First-principles data

Q: What does PET-OMAD-S (machine-learned potential) give for CaZn₃Ge₂ [C2/m]?
A: The lowest zone-centre optic mode frequency (negative when imaginary) is 46.44 1/cm.

Q: What does PET-OMAD-S (machine-learned potential) give for Ti2IrSi2 [C2/m]?
A: The lowest zone-centre optic mode frequency (negative when imaginary) is 101.8 1/cm.

Q: What does MACE-MPA-0 (machine-learned potential) give for HfTaN [P4/nmm]?
A: The lowest zone-centre optic mode frequency (negative when imaginary) is 93.80 1/cm.

Task: estimate the EAM (force field) result for Ti2Pt3Cu3 [R32].
Answer: lowest zone-centre optic mode frequency (negative when imaginary) 50.22 1/cm

Q: What does MACE-MPA-0 (machine-learned potential) give for Pd₃CuGa₂ [P4/mmm]?
A: The lowest zone-centre optic mode frequency (negative when imaginary) is 59.36 1/cm.

Task: estimate the Stillinger-Weber (force field) result for ordered Hg₀.₇₅Zn₀.₂₅Se [I4̄2m].
Answer: lowest zone-centre optic mode frequency (negative when imaginary) 67.67 1/cm

Q: What does EAM (force field) give for Ta₈Pd [I4/mmm]?
A: The lowest zone-centre optic mode frequency (negative when imaginary) is 63.63 1/cm.

Task: estimate the PET-MAD-S 1.6 (machine-learned potential) result for LaNbSi3 [P63/mmc].
Answer: lowest zone-centre optic mode frequency (negative when imaginary) 89.71 1/cm